Computed values

When gaseous VS2 (name: vanadium disulfide) is calculated with PBE0-D3(BJ)//ωB97X-D3(BJ) (remark: not checked against measurements; not a one-electron transition, so may not be a spectrum's first strong band), the anion vertical detachment energy is 3.00 eV.
When gaseous Ru(CO)3(tBu-dad) (name: tricarbonyl(1,4-di-tert-butyl-1,4-diazabutadiene)ruthenium) is calculated with B2GP-PLYP-D3(BJ)//ωB97X-D3(BJ) (remark: not checked against measurements), the anion vertical detachment energy is 1.37 eV.
We ran PBE0-D3(BJ)//ωB97X-D3(BJ) on gaseous ZnMe2(NCMe) (name: (acetonitrile)dimethylzinc) (remark: not checked against measurements; the ion is at best metastable) and found that its anion vertical detachment energy is 1.47 eV.
We ran PBE0-D3(BJ)//ωB97X-D3(BJ) on gaseous Ta(O)H (name: hydridooxotantalum) (remark: not checked against measurements) and found that its anion vertical detachment energy is 1.28 eV.
When gaseous CoOI2 (name: diiodooxocobalt) is calculated with ωB97M-V//ωB97X-D3(BJ) (remark: not checked against measurements; spin-contaminated; not a one-electron transition, so may not be a spectrum's first strong band; probably a little low, as the bonds to iodine come out too short), the anion vertical detachment energy is 4.80 eV.
When gaseous ReH3 (name: rhenium trihydride) is calculated with PBE0-D3(BJ)//ωB97X-D3(BJ) (remark: not checked against measurements; the ion may have a lower form), the anion vertical detachment energy is 1.23 eV.
We ran ωB97M-V//ωB97X-D3(BJ) on gaseous CoCp(NH3) (name: ammine(cyclopentadienyl)cobalt) (remark: not checked against measurements; a structure keeps a stray imaginary mode; the ion is at best metastable) and found that its VDE (anion optimizes to a loose complex of fragments) is 1.03 eV.
When gaseous Fe(allyl) (name: (allyl)iron) is calculated with B2GP-PLYP-D3(BJ)//ωB97X-D3(BJ) (remark: not checked against measurements; an electronic state is unsure), the anion vertical detachment energy is 0.69 eV.
We ran r2SCAN-D4//ωB97X-D3(BJ) on gaseous W(NH2) (name: amidotungsten) (remark: not checked against measurements) and found that its anion vertical detachment energy is 0.68 eV.
We ran ωB97M-V//ωB97X-D3(BJ) on gaseous MoO(NH2)2 (name: diamidooxomolybdenum) (remark: not checked against measurements) and found that its anion vertical detachment energy is 1.10 eV.
When gaseous ZnHI (name: hydridoiodozinc) is calculated with CCSD(T)//ωB97X-D3(BJ) (remark: not checked against measurements; probably a little low, as the bonds to iodine come out too short), the anion vertical detachment energy is 1.47 eV.
We ran CCSD(T)//ωB97X-D3(BJ) on gaseous W(NH2)2 (name: diamidotungsten) (remark: not checked against measurements) and found that its anion vertical detachment energy is 0.87 eV.